DFT results

PET-OMat-S (machine-learned potential) gives SrMg$_6$Ga$_2$ in P4/mmm an elastic constant C44 of 27.95 GPa, a Poisson's ratio (Hill average) of 0.262, a longitudinal speed of sound in a polycrystal of 4.757 km/s, a transverse speed of sound in a polycrystal of 2.700 km/s and an elastic Debye temperature of 310.6 K.

PET-OMAD-S (machine-learned potential) gives ScAgS2 in P-421m an elastic constant C44 of 41.41 GPa, a Poisson's ratio (Hill average) of 0.291, a longitudinal speed of sound in a polycrystal of 5.072 km/s, a transverse speed of sound in a polycrystal of 2.754 km/s and an elastic Debye temperature of 346.2 K.

MACE-MPA-0 (machine-learned potential) gives Hf$_2$AlO in P6$_3$/mmc an elastic constant C44 of 100.3 GPa, a Poisson's ratio (Hill average) of 0.322, a longitudinal speed of sound in a polycrystal of 4.634 km/s, a transverse speed of sound in a polycrystal of 2.376 km/s and an elastic Debye temperature of 316.8 K.

PET-MAD-S 1.6 (machine-learned potential) predicts that IrCu$_2$ in P-3m1 has an elastic constant C44 of 68.37 GPa, a Poisson's ratio (Hill average) of 0.297, a longitudinal speed of sound in a polycrystal of 4.630 km/s, a transverse speed of sound in a polycrystal of 2.487 km/s and an elastic Debye temperature of 354.7 K.

DFT-PBEsol gives Gd3ScC in Pm-3m an elastic constant C44 of 31.17 GPa, a largest spin moment on one atom of 7.046 μB, a Poisson's ratio (Hill average) of 0.279, a longitudinal speed of sound in a polycrystal of 3.785 km/s, a transverse speed of sound in a polycrystal of 2.095 km/s and an elastic Debye temperature of 238.9 K.

MACE-MPA-0 (machine-learned potential) predicts that HfZrAsP in P-6m2 has an elastic constant C44 of 119.0 GPa, a Poisson's ratio (Hill average) of 0.234, a longitudinal speed of sound in a polycrystal of 5.543 km/s, a transverse speed of sound in a polycrystal of 3.265 km/s and an elastic Debye temperature of 402.4 K.

GFN1-xTB (tight binding) predicts that In$_3$Ga$_4$P$_4$As$_3$ in R3m has an elastic constant C44 of 4.78 GPa, a Poisson's ratio (Hill average) of 0.391 and a Vickers hardness (empirical estimate) of 2.254 GPa.

DFT-PBEsol predicts that NbNi2In in Fm-3m has an elastic constant C44 of 87.49 GPa, a Drude plasma energy (mean over directions) of 3.663 eV, a resistivity times mean free path, ρλ (mean over directions) of 13.50 10⁻¹⁶ Ω m², a Poisson's ratio (Hill average) of 0.367, a longitudinal speed of sound in a polycrystal of 5.231 km/s and a transverse speed of sound in a polycrystal of 2.399 km/s.

MACE-MPA-0 (machine-learned potential) gives MgPt6Sn in P4/mmm an elastic constant C44 of 78.76 GPa, a Poisson's ratio (Hill average) of 0.348, a longitudinal speed of sound in a polycrystal of 3.995 km/s, a transverse speed of sound in a polycrystal of 1.927 km/s and an elastic Debye temperature of 255.3 K.

PET-MAD-S 1.6+D3(BJ) (machine-learned potential) predicts that Cs$_2$SeN$_2$ in R-3m has an elastic constant C44 of 7.85 GPa, a Poisson's ratio (Hill average) of 0.242, a longitudinal speed of sound in a polycrystal of 2.627 km/s, a transverse speed of sound in a polycrystal of 1.532 km/s and an elastic Debye temperature of 161.0 K.

MACE-MPA-0 (machine-learned potential) predicts that TaMoInC in P-3m1 has an elastic constant C44 of 71.35 GPa, a Poisson's ratio (Hill average) of 0.300, a longitudinal speed of sound in a polycrystal of 5.055 km/s, a transverse speed of sound in a polycrystal of 2.702 km/s and an elastic Debye temperature of 362.2 K.

PET-OMat-S (machine-learned potential) predicts that ordered In$_{0.2}$Ga$_{0.8}$P in R3m has an elastic constant C44 of 39.21 GPa, a Poisson's ratio (Hill average) of 0.245, a Vickers hardness (empirical estimate) of 6.613 GPa, a longitudinal speed of sound in a polycrystal of 5.590 km/s, a transverse speed of sound in a polycrystal of 3.249 km/s and an elastic Debye temperature of 383.3 K.

PET-MAD-S 1.6 (machine-learned potential) gives KGaSnS$_4$ in I-4 an elastic constant C44 of 9.87 GPa, a Poisson's ratio (Hill average) of 0.281, a longitudinal speed of sound in a polycrystal of 3.475 km/s, a transverse speed of sound in a polycrystal of 1.917 km/s and an elastic Debye temperature of 208.6 K.

PET-MAD-S 1.6 (machine-learned potential) predicts that TiVMo6 in P4/mmm has an elastic constant C44 of 65.75 GPa, a Poisson's ratio (Hill average) of 0.304, a longitudinal speed of sound in a polycrystal of 5.586 km/s, a transverse speed of sound in a polycrystal of 2.966 km/s and an elastic Debye temperature of 396.9 K.

PET-MAD-S 1.6 (machine-learned potential) gives CdYSn$_2$ in P4/mmm an elastic constant C44 of 26.25 GPa, a Poisson's ratio (Hill average) of 0.341, a longitudinal speed of sound in a polycrystal of 3.375 km/s, a transverse speed of sound in a polycrystal of 1.659 km/s and an elastic Debye temperature of 190.5 K.

DFT-PBEsol gives CsK$_2$YNb$_2$O$_8$ in P-3m1 an elastic constant C44 of 20.04 GPa, a highest zone-centre vibration of the computed cell of 878.6 cm⁻¹, a Poisson's ratio (Hill average) of 0.249, a longitudinal speed of sound in a polycrystal of 4.446 km/s, a transverse speed of sound in a polycrystal of 2.571 km/s and an elastic Debye temperature of 323.1 K.

PET-MAD-S 1.6 (machine-learned potential) gives CdHg3Se3Te in R3m an elastic constant C44 of 10.93 GPa, a Poisson's ratio (Hill average) of 0.380, a longitudinal speed of sound in a polycrystal of 2.865 km/s, a transverse speed of sound in a polycrystal of 1.261 km/s and an elastic Debye temperature of 134.9 K.

GFN1-xTB (tight binding) gives ordered AlP$_{0.25}$As$_{0.75}$ in P-4m2 an elastic constant C44 of 40.25 GPa, a Poisson's ratio (Hill average) of 0.309, a Vickers hardness (empirical estimate) of 4.554 GPa, a longitudinal speed of sound in a polycrystal of 5.580 km/s, a transverse speed of sound in a polycrystal of 2.934 km/s and an elastic Debye temperature of 351.0 K.

PET-OMat-S (machine-learned potential) predicts that LaZnIn$_2$ in P4/mmm has an elastic constant C44 of 30.57 GPa, a Poisson's ratio (Hill average) of 0.278, a longitudinal speed of sound in a polycrystal of 3.435 km/s, a transverse speed of sound in a polycrystal of 1.905 km/s and an elastic Debye temperature of 213.6 K.

PET-OMat-S (machine-learned potential) predicts that Li$_2$InGaSe$_4$ in I-4 has an elastic constant C44 of 23.18 GPa, a Poisson's ratio (Hill average) of 0.289, a longitudinal speed of sound in a polycrystal of 3.617 km/s, a transverse speed of sound in a polycrystal of 1.970 km/s and an elastic Debye temperature of 222.1 K.

DFT-PBEsol gives YGaSe2 in R-3m an elastic constant C44 of 37.31 GPa, a Poisson's ratio (Hill average) of 0.223, a longitudinal speed of sound in a polycrystal of 3.954 km/s, a transverse speed of sound in a polycrystal of 2.360 km/s and an elastic Debye temperature of 265.4 K.

DFT-PBEsol predicts that InAl$_3$B$_2$P$_6$ in P3m1 has an elastic constant C44 of 37.64 GPa, a Poisson's ratio (Hill average) of 0.288, a Vickers hardness (empirical estimate) of 6.879 GPa, a longitudinal speed of sound in a polycrystal of 7.033 km/s, a transverse speed of sound in a polycrystal of 3.838 km/s and an elastic Debye temperature of 485.9 K.

PET-OMat-S (machine-learned potential) gives La$_2$Ir$_3$Ga in R-3m an elastic constant C44 of 17.27 GPa, a Poisson's ratio (Hill average) of 0.369, a longitudinal speed of sound in a polycrystal of 3.852 km/s, a transverse speed of sound in a polycrystal of 1.753 km/s and an elastic Debye temperature of 218.9 K.

MACE-MPA-0 (machine-learned potential) predicts that CdHgSSe in R3m has an elastic constant C44 of 11.59 GPa, a Poisson's ratio (Hill average) of 0.358, a longitudinal speed of sound in a polycrystal of 3.151 km/s, a transverse speed of sound in a polycrystal of 1.482 km/s and an elastic Debye temperature of 162.3 K.

MACE-MPA-0 (machine-learned potential) gives CsKRb2Ag4Te4 in I4mm an elastic constant C44 of 7.70 GPa, a Poisson's ratio (Hill average) of 0.285, a longitudinal speed of sound in a polycrystal of 2.404 km/s, a transverse speed of sound in a polycrystal of 1.319 km/s and an elastic Debye temperature of 134.5 K.

PET-OMat-S (machine-learned potential) predicts that CoMoCu in P4/nmm has an elastic constant C44 of 52.75 GPa and a Poisson's ratio (Hill average) of 0.409.

SevenNet-l3i5 (machine-learned potential) predicts that CuAlSnS4 in I-4 has an elastic constant C44 of 30.49 GPa, a Poisson's ratio (Hill average) of 0.275, a longitudinal speed of sound in a polycrystal of 4.335 km/s, a transverse speed of sound in a polycrystal of 2.417 km/s and an elastic Debye temperature of 283.9 K.

PET-OMat-S+D3(BJ) (machine-learned potential) predicts that MgHgZn$_2$Se$_4$ in I-42m has an elastic constant C44 of 26.93 GPa, a Poisson's ratio (Hill average) of 0.340, a longitudinal speed of sound in a polycrystal of 3.805 km/s, a transverse speed of sound in a polycrystal of 1.872 km/s and an elastic Debye temperature of 214.0 K.

PET-OMAD-S (machine-learned potential) predicts that BaMgGa$_3$ in I-4m2 has an elastic constant C44 of 35.69 GPa, a Poisson's ratio (Hill average) of 0.237, a longitudinal speed of sound in a polycrystal of 3.824 km/s, a transverse speed of sound in a polycrystal of 2.244 km/s and an elastic Debye temperature of 260.2 K.

PET-OMat-S (machine-learned potential) gives AuNi$_2$In in I-4m2 an elastic constant C44 of 34.98 GPa and a Poisson's ratio (Hill average) of 0.406.

DFT-PBEsol predicts that In2SbBi in P-4m2 has an elastic constant C44 of 22.20 GPa, a Poisson's ratio (Hill average) of 0.309, a longitudinal speed of sound in a polycrystal of 3.102 km/s, a transverse speed of sound in a polycrystal of 1.629 km/s and an elastic Debye temperature of 163.9 K.

MACE-MPA-0 (machine-learned potential) gives ZrCu$_4$ZnAl$_2$ in P4/mmm an elastic constant C44 of 72.06 GPa, a Poisson's ratio (Hill average) of 0.321, a longitudinal speed of sound in a polycrystal of 5.382 km/s, a transverse speed of sound in a polycrystal of 2.762 km/s and an elastic Debye temperature of 378.5 K.